DFT results

Task: estimate the hybrid DFT (HSE06) result for Na2MgGeS4 (I-4).
Answer: computed minimum direct energy gap 3.87 eV